First-principles data

Compound  Symmetry  Case  Functional  Energy of formation [eV]
ordered CaGa<sub>2.5</sub>Al<sub>1.5</sub>  P-4m2  neutral point defect Al<sub>Ga</sub> (site 3 of 4), pure-element reservoirs, 30-atom supercell  PET-OMat-S (machine-learned potential)  0.14